Calculated properties

- amorphous HfO2 bearing 6.7 fluorine atoms per square nanometer, reaction BuSH → SBu* + H* (by S-H scission; BuSH = butanethiol), 1.19 nm² cell, gas at 10 Pa: transition-state theory on HSE06-D3(BJ)//r²SCAN+rVV10 (remark: r2SCAN+rVV10 missed its lab check on sticking probabilities; includes a rearrangement of the surface; one patch of a glass that a learned potential made; the slab has a lower form; with estimated vibrations) log10 of the rate constant of the reaction from the adsorbed state in s⁻¹ (250 °C) 4.7
- amorphous TiSi2O6 network, reaction Ti-O + H2O → Ti-OH + H-O of one molecule with one Ti-O bond, at one 2.18 Å bond picked for a low transition state and for a low product, with the attacked Ti bonded to 6 O, and the leaving O to 3 Ti at angles of 92° and 98° to the bond: rev-vdW-DF2 on r²SCAN+rVV10 geometries (remark: the same calculation in r2SCAN+rVV10 missed its lab check on reaction energies; a learned potential made the glass; other bonds change too; the search is unsure in glasses with a metal) reaction energy (from the free gas and the empty glass, negative if favourable) -1.34 eV
- amorphous SiO2 with 4.1 OH per nm², reaction O-[C8H11O2Si]* + MoCl5 → O-MoCl4* + [C8H11O2Si]Cl at a full inhibitor layer of trimethoxy(phenyl)silane (bound by SiPh(OMe)3 + H* → SiC8H11O2* + CH4O; 2.1 per nm²), 1.45 nm² cell: HSE06-D3(BJ)//r²SCAN+rVV10 (remark: not checked against measurements; one patch of a glass that a learned potential made; the slab has a lower form) reaction energy (from the separated reactants to the adsorbed products) -0.54 eV, reaction energy (from the separated reactants to the separated products) 0.25 eV
- clean Ru(0001) surface, reaction RuCp2 → C10H9Ru* + H* (by C-H scission; RuCp2 = bis(cyclopentadienyl)ruthenium), 1.01 nm² cell: r²SCAN+rVV10 (remark: not checked against measurements) reaction energy (from the separated reactants to the adsorbed products) -2.67 eV
- α-GaN, complex of an As substitutional on N and a vacancy on the N sublattice, charge -1, atom: Ga with 2 N at 1.99 Å, 1 As at 2.33 Å and 1 Ga at 2.46 Å, 1.7 Å from the defect: DFT (r2SCAN) Bader charge of Ga (ground state) 0.88 e, change in the Bader charge of Ga (from the perfect crystal) -0.73 e
- gas-phase reaction Si(CH3)3(NHSi(CH3)3) + SiH(OSiH3)3 → Si(CH3)3(Si(OSiH3)3) + Si(CH3)3(NH2), second reactant: a molecular model of a hydride; surface modeled: silica: ωB97X-D3(BJ) activation entropy at 298 K and 1 bar (from separated reactants, singlet path) -203.6 J/(mol K), zero-point contribution to the activation enthalpy (from separated reactants, singlet path) 11.0 kJ/mol
- Au [Fm-3m], unsupported Ø 0.73 nm nanowire with [110] axial orientation, made, 7 atoms per repeat, 300 K, current along the wire: DFT (r2SCAN) (remark: not checked against measurements) ballistic conductance (Fermi level shifted by -0.2 eV) 4.99 G₀, ballistic conductance (Fermi level shifted by -0.1 eV) 5.00 G₀, ballistic conductance (Fermi level shifted by +0.1 eV) 5.61 G₀, ballistic conductance (Fermi level shifted by +0.2 eV) 6.02 G₀
- free-standing (112) slab of tetragonal (P42/nmc) ZrO2 with 8 cation layers, indexed on a 3.6 × 3.6 × 5.2 Å cell, with 1 × (O replaced by 2 Cl) on each face per 37 Å² cell: r²SCAN+rVV10 (remark: not checked against measurements; it may have no barrier to the lower form; only metastable; the k-mesh can miss a band edge) ionisation energy (mean of both faces) 8.30 eV, electron affinity (mean of both faces) 4.41 eV, calculated band gap (counting any surface states) 3.9 eV
- gas-phase reaction H2O + SiH(NH2)3 → H2 + Si(OH)(NH2)3, second reactant: a molecular model of a hydride on nitride; surface modeled: silicon nitride: r²SCAN-D4//ωB97X-D3(BJ) (remark: not checked against measurements) reaction enthalpy at 298 K -114.1 kJ/mol
- amorphous form of InGaZnO4, Ga atom (bonded to 5 O; 3.83 Å from the defect) at an O vacancy (charge +2; the missing O was bonded to 1 In, 1 Ga and 1 Zn; nearest metals In at 2.1 Å, Ga at 2.3 Å, Zn at 2.4 Å, In at 3.0 Å and In at 3.4 Å): LAK on r²SCAN geometries (remark: such values missed their lab check; a learned potential made the glass; the sign means little, as η is near 1) quadrupole coupling C_Q of ⁷¹Ga -24.4 MHz
- wurtzite Zn0.67Mg0.33O with Ti on 2.08% of the cation sites and compensating vacancies on 2.08% of the cation sites, stress-free, one quasi-random Zn30Mg16TiO48 cell, single domain: DFT (LDA) (remark: not checked against measurements) elastic constant C11 201 GPa, elastic constant C12 122 GPa, elastic constant C13 105 GPa, elastic constant C33 175 GPa, elastic constant C44 41 GPa
- gaseous ZnMe(SMe), name: (methanethiolato)(methyl)zinc: binary-encounter-Bethe (BEB) theory on Hartree-Fock orbitals with an ωB97M-V threshold (remark: not checked against measurements) electron-impact ionization rate coefficient (Maxwellian electrons, kT = 2 eV) 5.5e-16 m³/s, electron-impact ionization rate coefficient (Maxwellian electrons, kT = 3 eV) 3.7e-15 m³/s, electron-impact ionization rate coefficient (Maxwellian electrons, kT = 5 eV) 2.1e-14 m³/s, electron-impact ionization rate coefficient (Maxwellian electrons, kT = 10 eV) 9.6e-14 m³/s
- free pair of neutral zinc and niobium atoms, lowest electronic state found, the interaction energy over the bare nuclei's repulsion: scalar-relativistic r²SCAN (remark: not checked against measurements) screening function (0.3 Å apart) 0.134, screening function (0.35 Å apart) 0.105, screening function (0.4 Å apart) 0.0833, screening function (0.45 Å apart) 0.0668, screening function (0.5 Å apart) 0.0545, screening function (0.6 Å apart) 0.0356
- amorphous 1:1:4 indium-gallium-zinc oxide, Zn atom (bonded to 4 O at 1.91 to 2.04 Å) (the lower in coupling of 2 such), defect-free, quenched sample 3: HSE06 on r²SCAN geometries (remark: such values missed their lab check; a learned potential made the glass) quadrupole coupling C_Q of ⁶⁷Zn 14.7 MHz
- gas-phase protolysis MoH2Cp2 + HCOOH → MoH2(HCOO)Cp + CpH: transition-state theory with Eckart tunneling on PBE0-D3(BJ)//ωB97X-D3(BJ) (remark: the same calculation in ωB97M-V missed its lab check on rates; needs a change of spin, so may be far slower) log10 of the rate constant in cm³ molecule⁻¹ s⁻¹ (100 °C, singlet path, high-pressure limit) -33.8, log10 of the rate constant in cm³ molecule⁻¹ s⁻¹ (200 °C, singlet path, high-pressure limit) -29.7, log10 of the rate constant in cm³ molecule⁻¹ s⁻¹ (300 °C, singlet path, high-pressure limit) -27.0, log10 of the rate constant in cm³ molecule⁻¹ s⁻¹ (400 °C, singlet path, high-pressure limit) -25.1
- fluorinated wurtzite ZnO(0001), with 5.6 bridging F per nm², surface O atom (bonded to 4 Zn; 1.7 Å below the surface's top heavy atom; one of 6 alike): PBEsol ΔSCF on r²SCAN+rVV10 geometries (remark: its lab check passed, but had no case like this; the slab has an unscreened polarization field; the slab's own field lowers the top's lines by roughly 0.2 eV against the substrate's) core-level O 1s binding-energy shift (relative to the substrate's own line) 0.01 eV